Simulation summary

Compound & Symmetry & Method & Ba–neighbour distance averaged over the 9 closest atoms [Å] & Sr–neighbour distance averaged over the 9 closest atoms [Å] \\
\hline
Sn$_{16}$Sr$_7$Ba & Pm & DFT (PBEsol) & 3.486 & 3.473 \\
SrBa$_7$Si$_{16}$ & Pm & r2SCAN meta-GGA & 3.486 & 3.438 \\